Al₆As₅N [P31m] by AM05 (remark: doubtful: it includes the strain energy of another functional's geometry) -> E_mix (ref. AlN and AlAs, both P63mc) 105.0 meV per atom
Ti5Ge [Cmmm] by GGA-PBEsol (remark: without LO-TO splitting) -> maximum zone-center phonon frequency (no LO-TO splitting) 283 cm^-1